{"formula": "•Ge≡Ge3 defect near the GeO₂/Ge(001) interface", "case": "1.5 Å into the Ge from interface 2, total charge +1, reaction: Ge-H + H on an anion → bare Ge + H2", "xc": "HSE06", "remark": "one path at one site in one model; the reactants have a lower arrangement; not checked against measurements", "forward reaction barrier [eV]": 1.48}
{"formula": "Si–N bond cleavage by F⁻ in the silicon nitride cluster model Si(OH)₃-NHSiH₃ in aqueous solution", "case": "no further explicit waters, etchant at 1 mol/L, associative path", "xc": "LC-ωPBE-D3(BJ)/SMD//B3LYP-D4", "remark": "this method missed its lab check; the change with temperature is unreliable; with so few waters the separated reactants lie too high, so the etchant seems too reactive; ωB97M-V's Si-N barriers are far below those from measured etch rates", "log10 of the pseudo-first-order Eyring rate constant per bond in s⁻¹ at 80 °C and 1 mol/L etchant": 0.2}
{"formula": "the gas-phase dissociation iPrCpH → iPrCp + H", "case": "parent molecule: 1-isopropylcyclopentadiene", "xc": "PBE0-D3(BJ)//ωB97X-D3(BJ)", "remark": "not checked against measurements", "D_0 [eV]": 3.27}
{"formula": "phosphorus–palladium neutral-atom pair in isolation", "case": "lowest state found, E(AB) − E(A) − E(B)", "xc": "scalar-relativistic ωB97M-V", "remark": "not checked against measurements", "energy relative to the separated atoms at R = 1.2 Å [eV]": 36.66, "energy relative to the separated atoms at R = 1.3 Å [eV]": 22.03, "energy relative to the separated atoms at R = 1.4 Å [eV]": 12.84, "energy relative to the separated atoms at R = 1.5 Å [eV]": 6.989, "energy relative to the separated atoms at R = 1.6 Å [eV]": 3.257, "energy relative to the separated atoms at R = 1.8 Å [eV]": -0.508}
{"formula": "a-In–Ga–Zn–O with cation ratio In:Ga:Zn = 1:2:1", "case": "Zn atom (bonded to 4 O at 1.93 to 2.01 Å), no defects, quench #1", "xc": "r²SCAN with semicore states", "remark": "such values missed their lab check; a learned potential made the glass", "⁶⁷Zn NQCC (C_Q) [MHz]": -16.3}
{"formula": "a-Si₃N₄ surface bearing 4.3 NH₂ groups and 4.3 NH groups per nm²", "case": "reaction N-H* + Ru(EtCp)2 → N-Ru(EtCp)* + EtCpH (Ru(EtCp)2 = bis(ethylcyclopentadienyl)ruthenium) at a full inhibitor layer of trichloro(propyl)silane (bound by Si(nPr)Cl3 + H* → SiC3H7Cl2* + HCl; 2.6 per nm²), 1.16 nm² of surface per supercell", "xc": "r²SCAN+rVV10", "remark": "one patch of a glass that a learned potential made; the slab has a lower form", "Bader partial charge on the reacting N atom in the transition-state structure [e]": -1.58, "Bader partial charge on the reacting H atom in the transition-state structure [e]": 0.07, "Bader partial charge on the reacting Ru atom in the transition-state structure [e]": 0.78, "Bader partial charge on the reacting C atom in the transition-state structure [e]": -0.18}
{"formula": "Ru (elemental ruthenium)", "sg": "Fm-3m", "case": "CTB on (111), 2% in-plane biaxial tension (strain)", "xc": "PBEsol on r²SCAN geometries", "remark": "not checked against measurements", "planar fault energy [mJ/m²]": -318}
{"formula": "underdense amorphous InGaZnO₄ of density 5.24 g/cm³", "case": "96 O atoms, no defects, quench #6", "xc": "HSE06 on r²SCAN geometries", "remark": "such values missed their lab check; a learned potential made the glass", "mean absolute ¹⁷O NQCC (C_Q) over all O nuclei [MHz]": 4.13, "mean absolute ¹⁷O C_Q of the 61 OM3 sites (M = metal) [MHz]": 4.92, "mean absolute ¹⁷O C_Q of the 35 OM4 sites (M = metal) [MHz]": 2.77}
{"formula": "rutile germanium(IV) oxide", "sg": "P4₂/mnm", "case": "Mo on the Ge site (Mo_Ge)", "xc": "HSE06", "nearest-neighbor Mo-O distance (charge state -1) [Å]": 2.03, "displacement of Mo from the lattice site in charge state -1 [Å]": 0.00}
{"formula": "Ruddlesden-Popper-type Sr₃Ti₂O₇", "case": "(001) film clamped to the lattice of SrRuO3, space group I4/mmm, the ideal Ruddlesden-Popper cell's axes a ≤ b", "xc": "PBEsol", "remark": "the same calculation in r2SCAN+rVV10 missed its lab check; r2SCAN+rVV10 missed a lab check of how strain shifts anatase's soft mode", "soft-mode wavenumber along a [cm⁻¹]": 71, "polar soft-mode frequency ω_SM along b [cm⁻¹]": 71, "soft-mode frequency (E ∥ c) [cm⁻¹]": 191, "soft-mode fraction of the ionic dielectric constant along a": 0.45, "soft-mode share of the b-axis lattice permittivity": 0.45, "fraction of the c-axis ionic permittivity due to the soft mode": 0.33}
{"formula": "the aqueous equilibrium [As(OH)3] + H4SiO4 ⇌ [As(H3SiO4)(OH)2] + H2O", "case": "ligand, in any protonation state: silicate", "xc": "r²SCAN-D4/SMD//B3LYP-D4 with no outer waters", "remark": "not checked against measurements, and ωB97M-V/SMD's mean absolute error on binding constants is 8.1 log units", "log K at 25 °C": -1.4}
{"formula": "gas-phase dissociative ionization e⁻ + InMe2(SMe) → InMe2⁺ + SMe + 2 e⁻", "xc": "CCSD(T)//ωB97X-D3(BJ)", "remark": "not checked against measurements", "minimum energy thermochemically required for the reaction at 0 K [eV]": 9.02}